Crystal; Symmetry; Theory; Result
Ba2Pt3CuGa4; P-4m2; r2SCAN meta-GGA; "mean Bader effective charge QB of Ba 1.29 e; mean Bader effective charge QB of Pt -1.26 e; mean Bader effective charge QB of Cu -0.24 e; mean Bader effective charge QB of Ga 0.36 e"
Ni5AuSe8; F-43m, cubic; r2SCAN meta-GGA; "mean Bader effective charge QB of Ni 0.53 e; mean Bader effective charge QB of Au 0.03 e; mean Bader effective charge QB of Se -0.33 e"
MnCo2Sn3; Cmmm; r2SCAN meta-GGA; "mean Bader effective charge QB of Mn 0.39 e; mean Bader effective charge QB of Co -0.35 e; mean Bader effective charge QB of Sn 0.10 e"
TlAgCeBr6; P-31c, trigonal; r²SCAN+rVV10; "mean Bader effective charge QB of Tl 0.73 e; mean Bader effective charge QB of Ag 0.56 e; mean Bader effective charge QB of Ce 2.05 e; mean Bader effective charge QB of Br -0.56 e"
Cu2NpRuO8; Cmmm, orthorhombic; r²SCAN+U; "mean Bader effective charge QB of Cu 1.33 e; mean Bader effective charge QB of Np 2.83 e; mean Bader effective charge QB of Ru 2.20 e; mean Bader effective charge QB of O -0.96 e"
Y3PdZn3; Imm2, orthorhombic; r2SCAN meta-GGA; "mean Bader effective charge QB of Y 1.55 e; mean Bader effective charge QB of Pd -1.45 e; mean Bader effective charge QB of Zn -1.06 e"
Na2UW2O10; P-1, triclinic; r2SCAN meta-GGA; "mean Bader effective charge QB of Na 0.91 e; mean Bader effective charge QB of U 3.04 e; mean Bader effective charge QB of W 3.10 e; mean Bader effective charge QB of O -1.11 e"
W2MoTe2S4; P3m1, trigonal; r²SCAN+rVV10; "mean Bader effective charge QB of W 1.49 e; mean Bader effective charge QB of Mo 0.58 e; mean Bader effective charge QB of Te -0.27 e; mean Bader effective charge QB of S -0.75 e"